DFT results

crystal & method & remark & theoretical E$_g$,ins [eV] \\
\hline
amorphous Nb0.7Mg0.3O2.05 on monolayer MoS2 & dielectric-dependent PBE0 & a learned potential made the glass; this method failed its lab check & 5.545 \\
film of a-AlO$_{0.6}$N$_{0.6}$ on InP & dielectric-dependent PBE0 & a learned potential made the glass; this method failed its lab check & 4.698 \\
film of a-MgO on In$_2$AsP & dielectric-dependent PBE0 & a learned potential made the glass; this method failed its lab check & 5.660 \\
amorphous LaTaO4 on Si & dielectric-dependent PBE0 & a learned potential made the glass; this method failed its lab check & 5.798 \\